Calculated properties

Compound  System  Method  Effective CN of O  Mean bond length around O [Å]
Y-substituted polar orthorhombic Hf0.5Zr0.5O2 with Y on 6.25% of cation sites and 1.56% of the O sites vacant to compensate it  epitaxially strained to the (111) plane of the polar phase at -1% biaxial strain, in its own lowest-energy orientation, single Hf15Zr15Y2O63 SQS  r2SCAN+rVV10  3.4  2.134
layered hexagonal (held flat) Zn0.67Mg0.33O with Y on 4.17% of the cation sites and compensating vacancies on 2.08% of the cation sites  stress-free, one quasi-random Zn29Mg16Y2O48 cell  r2SCAN+rVV10  4.5  2.039